Simulation summary

HSE06-D3(BJ)//r2SCAN+rVV10 gives the etch step (*O)2SiF2 + ClF3(g) → (*O)SiF3 + *OClF2 (ClF3 breaking the Si-O back bond) on OH-terminated α-quartz SiO$_2$(0001) (geminal silanols, 9.7 OH/nm²) (simulation cell of 1.44 nm²) (remark: not checked against measurements) a binding energy of the reactant to the surface (negative if bound) of -0.47 eV and an energy of reaction (infinitely separated reactants to product) of 0.71 eV.
LAK on r2SCAN geometries gives MgZnO2 (Pmc21) with Ce on 3.12% of the Mg sites (6.6×10²⁰ cm⁻³) (ordered alloy, periodic array of neutral dopants, at the undoped r2SCAN lattice, no spin-orbit coupling) (remark: not checked against measurements) an electron–dopant scattering potential (rms matrix element × cell volume) for states 0.56 Å⁻¹ apart and 0.78 eV from the band edge of 67 eV Å³.
HSE06 predicts that interstitial Ni in B-Nb2O5 (space group C2/c) (remark: a lower state may be missing; less sure for a partly filled d or f shell; a charge may not be stable; the host's gap is unsure; this method missed its lab check) has a trap level E$_t$ − E$_v$ (+/0) of 4.05 eV and a trap depth E$_c$ − E$_t$ (+/0) of 0.03 eV.
r2SCAN ΔSCF gives a $\mathrm{H_{i}}$ center in zincblende ZnS (space group F-43m) (charge -1, atom: Zn with 1 H at 1.78 Å, 4 S at 2.35 to 2.67 Å and 1 Zn at 2.99 Å, 1.8 Å from the defect) (remark: such values missed their lab check, which had only other elements) a change in zinc 2p binding energy from its perfect-crystal value of -0.85 eV, an initial-state Zn 2p binding-energy shift with respect to the pristine crystal of -0.87 eV and a final-state term of the Zn 2p CLS (referenced to the defect-free bulk) of 0.02 eV.
TASK on r2SCAN geometries gives diamond-structure Ge (Fd-3m) in which Mg replaces 0.781% of the atoms (N_Mg = 3.4×10²⁰ cm⁻³) (periodic charge-neutral doping, pristine r2SCAN lattice constants, SOC not included, using the L-valley conduction band edge) (remark: not checked against measurements; the band is ill-defined at some k-points; the mass is rough, as the band is strongly mixed) a folding-corrected band slope dE/dk at the Fermi surface relative to the undoped band's of 0.82.
r2SCAN+rVV10 predicts that the band of the antisymmetric C-H stretch of CH3 bonded to O (2 modes per cell) at the reacting site before the step OMe* + H* → MeOH (earlier: MeOH dissociates at a bond to H) on Rh(111) (clean) (in-plane cell area of 1.0 nm²) (remark: such values missed their lab check in r2SCAN+rVV10) has a harmonic vibrational frequency (intensity-weighted average) of 3090 cm^-1, a Morse-corrected vibrational frequency of 2959 cm^-1 and a vibrational wavenumber in the harmonic approximation with hydrogen exchanged for deuterium of 2294 cm^-1.
DD-r2SCAN gives a $\mathrm{As_{Al}}$ center in sapphire (Al$_2$O$_3$) (spin magnetic moments of 0 and 1 μB in charge states 0 and -1, respectively) (remark: from an extrapolated curve; such barriers missed their lab check, and real ones can be far lower) a classical barrier for electron capture at charge state 0 (configuration-coordinate diagram) of 0.01 eV.
r2SCAN gives a Zn atom (bonded to 4 O; 2.81 Å from the defect) at interstitial H (charge +1; as a hydroxyl; nearest metals Zn at 2.4 Å, Ga at 2.5 Å, Zn at 2.6 Å, Ga at 2.6 Å and Zn at 2.8 Å) in Ga-Zn-O in the amorphous phase (Ga:Zn at. ratio 1:5) (remark: not checked against measurements; a learned potential made the glass; without the cell's charged background, about 0.2 eV higher per unit of positive charge; with the core hole its sign may differ) a Zn 1s binding energy shift in the initial-state approximation, relative to the Zn mean in the pristine film of -0.27 eV and a defect-induced initial-state shift in the Zn 1s binding energy of the same atom of 0.10 eV.
r2SCAN molecular dynamics gives the recoil ejection of MoCl from the surface of initially adsorbate-free Mo(110) slab with Cl added at an areal density of 1.2 nm⁻² (MoCl with its shared ligands kicked outward normal to the surface, its Mo bonded to 10 surface Mo atoms and its Cl atoms making 2 bonds to surface Mo, Mo 1.92 Å under the uppermost atom, 0.84 nm², 0 K, one run at 9.083 eV recoil) a max. displacement in the slab as the MoCl group gets clear of 0.21 Å.
PBEsol gives the [1-12]-oriented step edge on the (110) face of Ir (space group Fm-3m) (vicinal model: unreconstructed (7 5 -1), single-height steps, terrace width = 6.6 Å) a reduction in step energy per period due to relaxation of 82 meV, a broken-bond count per step-edge repeat length (terrace contribution subtracted, neighbour cut-off 3.25 Å) of 1, a period along the step edge of 4.70 Å and a height of the surface step of 1.36 Å.
optB88-vdW on rev-vdW-DF2 geometries predicts that an ordered monolayer of the thiol C11H25NS (R-SH → RS* + H*, R = 11-aminoundecyl, H* on a surface anion) on bare monoclinic ZrO2(-111) (4.51 molecules per nm², 2 per cell) (remark: not checked against measurements; protons moved, so the layer isn't quite the equation's product) has an energy of reaction per attached molecule starting from the unfunctionalised substrate and the gas (negative if downhill) of -2.52 eV.
rev-vdW-DF2 gives the band of the O-H stretch of OH bonded to three La (3 modes per cell) at the reacting site after the step O-H* + MoO2Cl2 → O-MoO2Cl* + HCl on hydroxylated hexagonal La$_2$O$_3$(0001) surface with 10.0 OH/nm² (in-plane cell area of 1.2 nm²) (remark: such values missed their lab check in r2SCAN+rVV10; one of several forms of this termination; the product may have lower forms) a harmonic vibrational frequency (intensity-weighted average) of 3659 cm^-1.